With transition-state theory on rev-vdW-DF2//r2SCAN+rVV10 (no better than guessing on published processes), we obtain for the initial uptake of Mo(CO)6 after the inhibitor butanal (100 Pa; a full layer wherever it stays) on bare W(110) versus amorphous Si3N4 with 4.3 NH2 and 4.3 NH per nm² (precursor at 10 Pa) (remark: this method missed its lab check on sticking probabilities; first steps on ideal surfaces, not a film's selectivity; one patch of a glass that a learned potential made; the slab has a lower form; this approach missed its lab check on selectivity; uptake on W(110) is rough) a log10 of the ratio of the uptake rate on W(110) to that on Si3N4 at 150 °C of -6.7 and a log10 of the ratio of the uptake rate on W(110) to that on Si3N4 at 250 °C of -6.0.